Relaxed structures from a DFT study of these cases:
- an N vacancy with added 2 H near the interface of Al2SiO5 on GaN(0001)
- an N vacancy near the interface of Al2SiO5 on GaN(0001)

They can include metastable forms and reference structures, such as a clean host or a free molecule. Learned potentials proposed many of the starting structures, and made any amorphous part.

A periodic cell (Al30Ga75H6N74O76Si15, charge +5), relaxed in r2SCAN:
276
Lattice="11.4785 0 0 -0.4415 11.47 0 0.5053 -0.5656 23.5528" pbc="T T T"
N 3.575 0.942 0.048
N 0.457 1.688 0.097
N 2.673 3.986 0.085
N 8.048 5.559 0.075
N 10.262 7.852 0.067
N 7.214 8.614 0.075
N 0.971 10.153 0.056
N 9.366 10.883 0.098
Ga 5.371 1.514 0.49
Ga 3.588 7.549 0.534
Ga 8.455 0.721 0.551
Ga 7.549 3.758 0.586
Ga 4.479 4.529 0.579
Ga 1.386 5.323 0.606
Ga 9.849 6.019 0.609
Ga 6.67 6.831 0.625
Ga 5.82 9.832 0.583
Ga 2.791 10.573 0.601
Ga 2.233 2.218 0.697
Ga 10.691 3.032 0.688
Ga 0.562 8.342 0.651
Ga 8.925 9.089 0.728
Ga -0.349 11.396 0.731
N 8.461 0.702 2.521
N 5.386 1.47 2.484
N 7.579 3.76 2.548
N 2.277 2.217 2.633
N 10.679 3.002 2.628
N 4.493 4.51 2.559
N 1.403 5.312 2.575
N 9.806 6.054 2.578
N 6.708 6.819 2.586
N 3.597 7.581 2.565
N 0.538 8.351 2.596
N 5.827 9.896 2.566
N 2.742 10.639 2.594
N 8.936 9.117 2.652
N -0.366 11.401 2.656
Ga 4.937 6.299 3.149
Ga 6.702 0.215 3.16
Ga 3.634 0.96 3.178
Ga 8.899 2.489 3.184
Ga 5.817 3.25 3.168
Ga 2.728 4.026 3.183
Ga 11.126 4.791 3.217
Ga 8.032 5.546 3.187
Ga 1.85 7.075 3.212
Ga 10.256 7.829 3.23
Ga 7.152 8.597 3.183
Ga 4.062 9.355 3.172
Ga 0.971 10.129 3.219
Ga 9.337 10.91 3.238
Ga 0.514 1.719 3.255
N 6.718 0.224 5.143
N 5.824 3.251 5.149
N 4.951 6.3 5.129
N 3.623 0.981 5.177
N 0.523 1.716 5.223
N 8.913 2.489 5.155
N 2.727 4.025 5.169
N 11.127 4.78 5.175
N 8.032 5.551 5.16
N 1.834 7.08 5.178
N 10.255 7.849 5.199
N 7.161 8.6 5.152
N 0.952 10.14 5.19
N 9.347 10.911 5.2
N 4.062 9.376 5.253
Ga 3.61 7.517 5.716
Ga 5.897 9.905 5.707
Ga 2.69 10.686 5.72
Ga 11.549 -0.066 5.83
Ga 8.482 0.724 5.797
Ga 5.394 1.483 5.768
Ga 2.283 2.256 5.788
Ga 10.672 3.006 5.786
Ga 7.595 3.766 5.762
Ga 4.5 4.53 5.755
Ga 1.402 5.294 5.79
Ga 9.803 6.054 5.773
Ga 6.702 6.822 5.769
Ga 0.535 8.362 5.823
Ga 8.915 9.116 5.793
N 7.598 3.762 7.739
N 4.496 4.551 7.731
N 9.818 6.052 7.728
N 3.623 7.561 7.729
N 5.869 9.901 7.736
N 11.56 -0.08 7.827
N 8.485 0.713 7.775
N 5.384 1.479 7.779
N 2.283 2.24 7.819
N 10.683 3.002 7.76
N 1.415 5.311 7.759
N 6.692 6.837 7.752
N 0.555 8.391 7.808
N 8.897 9.12 7.768
Ga 4.082 9.365 7.776
N 2.718 10.664 7.806
Ga 3.622 0.975 8.278
Ga 5.824 3.301 8.323
Ga 8.045 5.565 8.311
Ga 10.237 7.84 8.332
Ga 6.729 0.209 8.354
Ga 0.487 1.717 8.388
Ga 8.927 2.502 8.375
Ga 2.744 4.06 8.36
Ga 11.133 4.783 8.365
Ga 4.945 6.313 8.404
Ga 1.865 7.087 8.39
Ga 7.152 8.595 8.406
Ga 9.335 10.883 8.42
Ga 0.966 10.156 8.482
H 3.738 9.427 9.922
N 6.696 0.201 10.33
N 5.808 3.305 10.292
N 2.747 4.064 10.341
N 11.155 4.768 10.346
N 8.053 5.583 10.252
N 1.892 7.105 10.341
N 10.242 7.833 10.256
O 3.618 0.992 10.445
N 0.471 1.699 10.385
N 8.931 2.501 10.369
N 4.916 6.312 10.385
N 7.1 8.611 10.417
N 9.287 10.87 10.416
N 0.971 10.218 10.587
Ga 5.476 1.542 10.842
Ga 7.606 3.832 10.848
Ga 2.178 2.353 10.857
Ga 9.816 6.067 10.877
Ga 6.703 6.781 10.946
Ga 0.505 8.326 10.908
N 3.971 9.427 10.918
Ga 8.469 0.734 10.988
Ga 10.672 3.026 11.016
Ga 4.501 4.537 11.022
Ga 1.411 5.342 10.96
Ga 8.929 9.035 11.041
Ga 5.861 9.917 11.014
Ga 11.431 -0.053 11.08
Ga 3.588 7.466 11.214
Ga 2.636 10.76 11.398
H 9.151 8.779 12.548
O 0.346 7.806 12.638
O 2.186 2.184 12.71
O 7.559 3.805 12.696
O 9.765 5.609 12.708
O 6.804 6.354 12.722
O 5.53 1.597 12.755
H 5.907 -0.082 12.94
O 8.326 1.003 12.901
O 4.257 3.946 12.864
O 1.271 5.291 12.873
O 5.818 10.461 12.89
O 11.042 0.341 12.963
O 11.097 3.081 12.996
O 3.576 7.012 12.962
O 3.371 0.024 13.158
Al 3.86 2.014 13.371
Al 7.166 2.263 13.417
Al 0.637 1.687 13.503
Al 11.15 4.807 13.473
Al 8.179 5.384 13.547
Al 2.313 6.328 13.883
O 1.066 9.858 13.936
Al 9.492 0.18 14.016
Si 0.436 8.389 14.1
O 8.135 10.001 14.141
Al 6.276 6.898 14.347
Si 4.371 4.402 14.438
Si 6.463 9.984 14.38
Si 2.071 10.97 14.498
O 5.866 8.538 14.625
O 8.033 6.957 14.708
O 5.597 5.329 14.84
O 1.567 0.866 14.865
O 8.725 4.435 14.924
O 4.003 2.832 14.996
O 1.395 7.377 14.984
O 10.591 8.135 14.983
Al 8.859 8.461 15.03
O 6.985 2.415 15.068
O 3.079 5.218 15.096
O 11.193 5.224 15.215
O 6.508 -0.367 15.412
O 9.871 0.902 15.532
O 3.099 10.542 15.614
Si 9.785 4.756 16.027
Al 11.538 6.774 16.332
O 8.793 9.319 16.488
Si 6.625 2.54 16.582
Al 1.178 0.907 16.714
O 1.619 2.81 16.709
O 0.443 10.62 16.667
Al 3.536 2.359 16.84
O 10.17 3.373 16.824
O 5.273 1.658 16.912
Al 3.066 5.344 16.926
O 9.745 6.141 16.94
Al 6.306 -0.011 17.086
Al 9.532 1.387 17.188
O 6.651 3.961 17.263
O 1.472 5.962 17.268
O 7.614 1.404 17.442
Al 3.032 10.672 17.366
O 2.801 0.835 17.463
O 3.928 3.943 17.628
O 3.854 6.799 17.606
O 0.224 8.017 17.621
Al 0.257 3.21 17.715
O 6.71 6.853 17.774
Si 0.527 9.584 17.893
O 11.336 1.392 17.961
Si 8.377 9.664 17.968
O 6.787 10.082 17.966
O 2.188 9.292 18.103
O 4.553 10.868 18.148
O 9.458 -0.261 18.326
Al 8.441 6.676 18.267
Al 2.055 7.414 18.315
Si 5.281 6.965 18.524
Al 5.528 4.101 18.611
O 8.685 8.35 18.845
O 9.163 2.498 19.091
O 11.353 4.104 19.135
O 8.816 5.221 19.218
O 11.364 10.236 19.186
Al 10.847 0.169 19.335
O 4.973 8.34 19.314
Al 5.562 10.006 19.308
Al 7.553 1.764 19.475
O 5.257 5.609 19.48
O 6.169 2.809 19.603
Si 9.768 4.004 19.569
O 2.041 6.985 19.943
O 7.126 0.134 20.07
O 10.668 0.928 20.963
O 5.351 10.036 21.126
O 10.11 3.723 21.192
O 1.713 -0.353 21.323
O 7.753 2.152 21.292
O 1.415 2.579 21.305
O 2.307 4.746 21.263
O 9.352 7.235 21.329
O 8.024 9.807 21.336
O 4.607 2.659 21.408
Si 2.346 6.387 21.418
O 6.317 7.499 21.362
O 2.881 9.045 21.363
Si 6.23 2.991 21.532
Al 0.453 4.235 21.537
O 6.638 4.538 21.452
Al 5.594 5.907 21.549
O 0.302 6.051 21.451
O 3.99 6.707 21.481
Al 4.559 8.454 21.542
O 0.183 8.668 21.462
Si 6.769 10.781 21.539
Al 9.471 2.126 21.707
Al 7.907 8.096 21.732
Al 0.841 1.019 21.804
Al 3.04 3.239 21.788
Si 1.48 9.606 21.826
Si 10.846 7.32 21.861
H 4.02 0.37 22.579
H 8.51 5.007 22.606
H 9.874 10.244 22.631
N 7.188 -0.327 23.283
N 6.312 2.711 23.405
N 2.282 6.539 23.36
N 9.451 1.941 23.537
N 11.655 4.18 23.489
N 5.437 5.733 23.545
N 4.6 8.754 23.515

A periodic cell (Al30Ga75H6N74O76Si15, charge +3), relaxed in r2SCAN:
276
Lattice="11.4785 0 0 -0.4415 11.47 0 0.5053 -0.5656 23.5528" pbc="T T T"
N 3.583 0.928 0.032
N 0.981 10.141 0.041
N 0.455 1.669 0.077
N 2.671 3.969 0.079
N 8.047 5.547 0.07
N 10.265 7.839 0.06
N 7.223 8.599 0.072
N 9.374 10.868 0.096
Ga 5.374 1.501 0.505
Ga 3.601 7.54 0.542
Ga 8.466 0.709 0.564
Ga 7.545 3.747 0.591
Ga 4.475 4.522 0.586
Ga 1.384 5.303 0.608
Ga 9.852 6.003 0.607
Ga 6.674 6.821 0.637
Ga 5.829 9.816 0.59
Ga 2.801 10.56 0.596
Ga 2.237 2.194 0.691
Ga 10.689 3.013 0.679
Ga 0.567 8.332 0.65
Ga 8.931 9.075 0.736
Ga -0.339 11.377 0.73
N 8.469 0.679 2.521
N 5.391 1.445 2.483
N 7.584 3.739 2.541
N 3.603 7.558 2.539
N 5.836 9.874 2.547
N 2.286 2.188 2.618
N 10.683 2.978 2.612
N 4.499 4.494 2.551
N 1.408 5.292 2.566
N 9.812 6.032 2.567
N 6.711 6.803 2.587
N 0.549 8.33 2.587
N 2.749 10.616 2.562
N -0.354 11.373 2.647
N 8.94 9.093 2.651
Ga 6.706 0.181 3.175
Ga 3.637 0.92 3.195
Ga 0.522 1.694 3.249
Ga 8.904 2.465 3.186
Ga 5.819 3.226 3.17
Ga 2.733 3.998 3.179
Ga 11.132 4.768 3.214
Ga 8.036 5.527 3.189
Ga 4.935 6.285 3.166
Ga 1.868 7.056 3.221
Ga 10.266 7.808 3.23
Ga 7.15 8.584 3.205
Ga 4.066 9.335 3.18
Ga 0.996 10.108 3.236
Ga 9.348 10.885 3.242
N 6.719 0.172 5.14
N 8.92 2.454 5.144
N 5.832 3.222 5.132
N 2.736 3.986 5.145
N 4.949 6.282 5.129
N 3.629 0.923 5.171
N 0.53 1.685 5.198
N 11.136 4.75 5.162
N 8.044 5.522 5.15
N 1.86 7.052 5.173
N 10.262 7.818 5.184
N 7.157 8.581 5.161
N 4.07 9.344 5.157
N 0.986 10.112 5.193
N 9.36 10.877 5.191
Ga 4.504 4.504 5.747
Ga 11.57 -0.1 5.823
Ga 8.479 0.682 5.792
Ga 5.399 1.445 5.763
Ga 2.298 2.208 5.78
Ga 10.684 2.969 5.779
Ga 7.601 3.734 5.756
Ga 1.421 5.263 5.778
Ga 9.815 6.025 5.772
Ga 6.707 6.795 5.767
Ga 3.637 7.548 5.766
Ga 0.549 8.33 5.817
Ga 8.919 9.084 5.795
Ga 5.839 9.854 5.771
Ga 2.748 10.606 5.813
N 5.402 1.445 7.735
N 10.695 2.96 7.744
N 7.616 3.728 7.719
N 4.503 4.5 7.707
N 1.426 5.258 7.735
N 9.834 6.014 7.723
N 6.71 6.795 7.738
N 3.645 7.537 7.72
N 5.85 9.851 7.741
N 11.56 -0.109 7.798
N 8.488 0.678 7.759
N 2.288 2.2 7.768
N 0.561 8.341 7.78
N 8.923 9.075 7.764
N 2.75 10.602 7.826
Ga 6.723 0.165 8.335
Ga 3.637 0.938 8.3
Ga 5.837 3.254 8.31
Ga 2.753 4.001 8.35
Ga 8.058 5.528 8.303
Ga 1.887 7.041 8.349
Ga 10.265 7.798 8.346
Ga 4.097 9.295 8.336
Ga 0.513 1.677 8.372
Ga 8.94 2.463 8.362
Ga 11.15 4.736 8.351
Ga 4.951 6.263 8.376
Ga 7.163 8.565 8.385
Ga 9.341 10.852 8.405
Ga 0.968 10.116 8.475
O 3.684 1.167 10.237
N 8.079 5.543 10.242
N 6.69 0.18 10.316
N 5.855 3.282 10.259
N 2.752 4.016 10.329
N 11.174 4.707 10.332
N 4.958 6.224 10.348
N 1.899 7.035 10.291
N 10.265 7.751 10.287
N 4.255 9.133 10.302
N 0.507 1.653 10.373
N 8.96 2.471 10.351
N 7.165 8.556 10.39
N 9.244 10.844 10.396
N 0.802 10.104 10.472
H 3.609 9.861 10.618
Ga 5.452 1.521 10.837
Ga 7.623 3.797 10.829
Ga 2.251 2.27 10.852
Ga 1.438 5.285 10.928
Ga 9.835 5.99 10.863
Ga 6.721 6.743 10.917
Ga 0.529 8.243 10.888
Ga 5.902 9.869 10.93
Ga 11.391 -0.09 11.026
Ga 8.44 0.717 10.964
Ga 10.711 2.965 11.002
Ga 4.52 4.479 10.993
Ga 8.95 8.993 11.019
Ga 3.638 7.433 11.074
Ga 2.269 10.662 11.71
H 9.106 8.749 12.525
O 5.553 1.816 12.687
O 2.286 2.012 12.71
O 7.646 3.833 12.684
O 9.843 5.602 12.722
O 6.834 6.365 12.713
O 0.788 7.904 12.704
O 1.273 5.318 12.847
O 11.064 0.306 12.95
O 8.335 1.044 12.861
O 4.199 4.084 12.854
O 3.548 7.144 12.875
O 5.612 10.387 12.857
O 11.192 3.03 13.015
H 4.791 10.915 13.038
Al 7.16 2.295 13.375
Al 0.716 1.6 13.515
Al 3.957 2.081 13.504
Al 11.211 4.753 13.48
Al 8.229 5.418 13.508
Al 2.146 6.612 13.727
O 1.415 10.006 13.949
Al 9.484 0.195 13.958
O 3.877 0.382 13.983
O 7.994 10.1 14.044
Si 0.492 8.677 14.087
Al 6.331 6.945 14.333
Si 6.347 10.032 14.344
Si 4.265 4.616 14.392
O 10.478 8.9 14.484
O 8.114 7.036 14.638
O 5.881 8.555 14.683
Al 8.818 8.626 14.85
Si 2.295 11.085 14.795
O 8.687 4.511 14.948
O 5.534 5.461 14.86
O 1.544 0.864 14.996
O 6.997 2.429 15.044
O 3.947 3.079 15.044
O 2.996 5.483 15.04
O 1.148 7.492 15.061
O 11.219 5.196 15.235
O 6.398 -0.348 15.406
O 9.815 0.903 15.496
Si 9.786 4.78 16.018
O 3.013 10.334 15.989
Al 0.157 6.686 16.45
O 8.735 9.297 16.41
Si 6.575 2.568 16.537
Al 1.148 0.929 16.789
Al 3.479 2.461 16.835
O 1.576 2.85 16.754
O 10.121 3.392 16.829
O 0.4 10.647 16.823
O 5.204 1.704 16.857
Al 3.117 5.461 16.87
O 9.806 6.179 16.933
Al 6.195 0.021 17.069
Al 9.467 1.381 17.132
O 6.622 3.982 17.238
O 7.546 1.427 17.433
O 1.529 5.98 17.354
O 2.772 0.92 17.56
O 3.908 4.039 17.625
O 3.859 6.902 17.636
Al 11.678 3.218 17.733
O 0.233 8.023 17.651
Al 2.968 10.737 17.663
O 6.716 6.894 17.756
Si 8.321 9.684 17.874
O 6.728 10.101 17.906
O 11.27 1.414 17.981
Si 0.459 9.586 18.018
O 9.397 -0.238 18.243
Al 8.448 6.728 18.235
O 4.544 10.996 18.31
Al 2.087 7.463 18.397
O 2.102 9.353 18.383
Si 5.304 7.018 18.53
Al 5.513 4.136 18.591
O 8.667 8.406 18.795
O 9.109 2.532 19.104
O 11.309 4.127 19.144
O 8.799 5.265 19.193
Al 10.741 0.179 19.321
O 5.01 8.389 19.34
Al 5.615 10.06 19.341
O 11.183 10.193 19.273
Al 7.507 1.776 19.448
O 5.279 5.65 19.467
O 6.124 2.819 19.578
Si 9.721 4.03 19.574
O 2.035 6.983 20.004
O 7.179 0.118 20.069
O 10.624 0.938 20.954
O 10.066 3.735 21.195
O 5.383 10.056 21.157
O 1.691 -0.367 21.297
O 7.71 2.143 21.284
O 1.393 2.568 21.288
O 2.312 4.73 21.267
O 9.362 7.252 21.305
O 4.591 2.619 21.411
O 6.617 4.523 21.437
O 0.264 6.014 21.444
O 6.337 7.5 21.357
O 2.915 9.087 21.355
O 8.052 9.808 21.353
Si 6.205 2.979 21.545
Al 0.433 4.223 21.531
Si 2.377 6.363 21.454
O 4.009 6.712 21.48
Al 4.58 8.468 21.54
O 0.221 8.632 21.456
Al 5.609 5.913 21.556
Si 6.803 10.788 21.563
Al 9.432 2.133 21.699
Al 7.921 8.098 21.741
Al 0.812 1.003 21.784
Al 3.026 3.213 21.787
Si 1.494 9.599 21.817
Si 10.852 7.303 21.855
H 4.041 0.36 22.563
H 8.509 4.996 22.602
H 9.874 10.23 22.63
N 7.206 -0.326 23.296
N 6.304 2.704 23.407
N 2.287 6.523 23.35
N 9.444 1.931 23.525
N 11.654 4.162 23.479
N 5.444 5.723 23.537
N 4.613 8.741 23.504

A periodic cell (Al30Ga75H6N74O76Si15, charge +4, net moment 1 μB), relaxed in r2SCAN:
276
Lattice="11.4785 0 0 -0.4415 11.47 0 0.5053 -0.5656 23.5528" pbc="T T T"
N 3.584 0.932 0.042
N 0.981 10.143 0.048
N 0.459 1.673 0.089
N 2.674 3.973 0.087
N 8.05 5.55 0.076
N 10.268 7.843 0.065
N 7.224 8.601 0.077
N 9.374 10.872 0.105
Ga 5.376 1.502 0.507
Ga 3.6 7.542 0.545
Ga 8.464 0.711 0.567
Ga 7.55 3.749 0.594
Ga 4.479 4.524 0.59
Ga 1.389 5.309 0.614
Ga 9.853 6.009 0.612
Ga 6.676 6.823 0.64
Ga 5.83 9.82 0.592
Ga 2.8 10.564 0.602
Ga 2.239 2.2 0.7
Ga 10.693 3.016 0.687
Ga 0.569 8.335 0.656
Ga 8.932 9.078 0.74
Ga -0.338 11.381 0.737
N 8.466 0.684 2.529
N 5.391 1.448 2.493
N 7.584 3.744 2.548
N 3.603 7.563 2.547
N 2.287 2.193 2.631
N 10.683 2.983 2.624
N 4.5 4.497 2.561
N 1.41 5.297 2.576
N 9.813 6.039 2.575
N 6.712 6.807 2.594
N 0.55 8.336 2.597
N 5.837 9.879 2.554
N 2.749 10.621 2.574
N 8.94 9.099 2.659
N -0.353 11.379 2.659
Ga 6.705 0.186 3.181
Ga 3.638 0.926 3.2
Ga 8.903 2.47 3.189
Ga 5.82 3.229 3.174
Ga 2.734 4.003 3.185
Ga 11.131 4.774 3.217
Ga 8.037 5.532 3.192
Ga 4.936 6.29 3.166
Ga 1.868 7.063 3.225
Ga 10.267 7.814 3.234
Ga 7.151 8.589 3.207
Ga 4.068 9.339 3.181
Ga 0.996 10.114 3.239
Ga 9.347 10.89 3.245
Ga 0.522 1.7 3.256
N 5.831 3.224 5.145
N 4.949 6.288 5.135
N 6.715 0.178 5.156
N 3.628 0.929 5.19
N 0.529 1.693 5.215
N 8.917 2.461 5.152
N 2.733 3.991 5.16
N 11.134 4.759 5.17
N 8.044 5.528 5.158
N 1.859 7.062 5.184
N 10.264 7.828 5.195
N 7.156 8.588 5.169
N 4.071 9.349 5.166
N 0.987 10.121 5.206
N 9.359 10.886 5.201
Ga 4.505 4.511 5.745
Ga 11.568 -0.093 5.824
Ga 8.478 0.69 5.795
Ga 5.397 1.45 5.772
Ga 2.297 2.215 5.786
Ga 10.678 2.981 5.78
Ga 7.6 3.742 5.759
Ga 1.417 5.274 5.777
Ga 9.814 6.035 5.776
Ga 6.707 6.801 5.767
Ga 3.638 7.553 5.769
Ga 0.549 8.34 5.822
Ga 8.918 9.092 5.796
Ga 5.839 9.857 5.777
Ga 2.751 10.608 5.807
N 10.685 2.974 7.749
N 7.609 3.737 7.729
N 4.504 4.507 7.71
N 1.42 5.274 7.739
N 9.833 6.032 7.732
N 6.71 6.802 7.742
N 3.648 7.541 7.729
N 11.56 -0.102 7.815
N 8.483 0.685 7.769
N 5.388 1.447 7.771
N 2.287 2.204 7.805
N 0.567 8.363 7.802
N 8.923 9.086 7.77
N 5.847 9.853 7.757
N 2.757 10.603 7.846
Ga 6.722 0.164 8.343
Ga 3.626 0.933 8.293
Ga 5.833 3.262 8.312
Ga 2.752 4.025 8.336
Ga 8.058 5.538 8.306
Ga 4.103 9.291 8.349
Ga 0.492 1.691 8.372
Ga 8.93 2.472 8.365
Ga 11.144 4.752 8.352
Ga 4.956 6.269 8.374
Ga 1.889 7.052 8.353
Ga 10.267 7.815 8.351
Ga 7.166 8.568 8.386
Ga 9.336 10.859 8.407
Ga 0.978 10.138 8.463
N 8.084 5.554 10.248
N 6.685 0.173 10.329
N 5.833 3.268 10.269
N 2.75 4.049 10.317
N 11.165 4.73 10.335
N 1.907 7.057 10.297
N 10.296 7.799 10.294
N 4.249 9.115 10.335
O 3.607 1.057 10.398
N 0.467 1.681 10.373
N 8.937 2.477 10.356
N 4.97 6.215 10.35
N 7.168 8.56 10.393
N 9.25 10.853 10.4
N 0.877 10.196 10.549
H 3.522 9.758 10.655
Ga 2.174 2.356 10.833
Ga 7.613 3.809 10.835
Ga 5.471 1.515 10.86
Ga 1.421 5.315 10.934
Ga 9.84 6.031 10.867
Ga 6.725 6.748 10.925
Ga 0.566 8.287 10.914
Ga 5.902 9.86 10.938
Ga 8.439 0.721 10.976
Ga 10.672 2.998 11.008
Ga 4.517 4.481 10.994
Ga 8.951 9.006 11.029
Ga 11.368 -0.054 11.058
Ga 3.648 7.402 11.09
Ga 2.369 10.962 11.567
H 9.112 8.778 12.534
O 5.545 1.784 12.716
O 2.207 2.044 12.676
O 7.622 3.833 12.686
O 9.827 5.629 12.72
O 6.82 6.368 12.719
O 0.753 7.833 12.696
O 4.171 4.031 12.845
O 8.322 1.03 12.873
O 1.272 5.284 12.851
O 3.551 7.105 12.887
O 5.618 10.349 12.86
O 11.038 0.316 12.965
O 11.132 3.051 13.012
H 4.806 10.887 13.033
Al 3.908 2.084 13.427
Al 7.16 2.293 13.391
O 3.683 0.24 13.55
Al 0.651 1.639 13.521
Al 11.185 4.774 13.483
Al 8.218 5.42 13.517
Al 2.158 6.562 13.746
O 1.346 9.965 13.882
Al 9.459 0.181 13.985
Si 0.471 8.612 14.072
O 7.989 10.073 14.071
Al 6.302 6.92 14.347
Si 4.261 4.553 14.394
Si 6.343 10.003 14.359
O 10.464 8.794 14.508
O 8.08 7.01 14.664
O 5.859 8.534 14.707
Si 2.223 11.066 14.664
O 5.531 5.403 14.841
O 1.568 0.882 14.941
O 8.716 4.492 14.928
Al 8.802 8.589 14.892
O 3.932 2.992 15.011
O 2.998 5.42 15.042
O 7.014 2.425 15.056
O 1.181 7.47 15.056
O 11.226 5.198 15.237
O 6.376 -0.348 15.387
O 9.828 0.895 15.509
O 3.094 10.493 15.844
Si 9.792 4.768 16.021
Al 0.158 6.675 16.45
O 8.758 9.302 16.432
Si 6.593 2.562 16.55
O 1.585 2.837 16.73
O 0.45 10.633 16.733
Al 1.165 0.923 16.764
Al 3.492 2.436 16.841
O 10.136 3.377 16.82
O 5.22 1.698 16.858
Al 3.123 5.437 16.875
O 9.804 6.164 16.934
Al 6.229 0.014 17.064
Al 9.484 1.381 17.154
O 6.64 3.978 17.244
O 1.539 5.977 17.349
O 7.561 1.413 17.433
O 2.776 0.908 17.55
O 3.924 4.018 17.61
O 3.878 6.88 17.619
O 0.213 8.022 17.622
Al 2.995 10.736 17.563
Al 11.694 3.205 17.724
O 6.731 6.882 17.755
Si 0.492 9.579 17.944
Si 8.34 9.678 17.9
O 6.749 10.1 17.91
O 11.294 1.399 17.967
Al 8.459 6.715 18.248
O 2.148 9.324 18.247
O 9.42 -0.247 18.27
O 4.55 10.966 18.261
Al 2.123 7.45 18.381
Si 5.317 7.007 18.526
Al 5.528 4.129 18.597
O 8.677 8.394 18.812
O 9.126 2.518 19.091
O 11.322 4.12 19.128
O 8.81 5.25 19.197
O 11.271 10.217 19.214
Al 10.782 0.17 19.326
O 5.012 8.38 19.323
Al 5.608 10.052 19.331
Al 7.52 1.77 19.459
O 5.28 5.643 19.464
O 6.135 2.812 19.579
Si 9.739 4.019 19.57
O 2.042 6.99 19.991
O 7.168 0.118 20.069
O 10.641 0.932 20.955
O 5.377 10.05 21.149
O 10.086 3.725 21.189
O 1.695 -0.364 21.307
O 7.725 2.146 21.286
O 1.401 2.572 21.3
O 2.316 4.734 21.27
O 9.362 7.244 21.314
O 4.599 2.625 21.415
O 6.621 4.525 21.441
Si 2.37 6.37 21.449
O 6.334 7.5 21.361
O 2.908 9.079 21.355
O 8.048 9.806 21.353
Si 6.214 2.98 21.55
Al 0.444 4.226 21.544
O 0.283 6.025 21.45
O 4.007 6.712 21.482
Al 4.575 8.467 21.549
O 0.21 8.644 21.458
Al 5.608 5.913 21.564
Si 6.796 10.783 21.56
Al 9.447 2.127 21.704
Al 7.921 8.095 21.744
Al 0.823 1.008 21.796
Al 3.035 3.22 21.793
Si 1.491 9.601 21.823
Si 10.854 7.308 21.86
H 4.039 0.365 22.573
H 8.511 5 22.608
H 9.877 10.233 22.639
N 7.204 -0.327 23.296
N 6.31 2.704 23.412
N 2.289 6.527 23.357
N 9.449 1.932 23.532
N 11.657 4.167 23.489
N 5.446 5.726 23.544
N 4.611 8.745 23.511
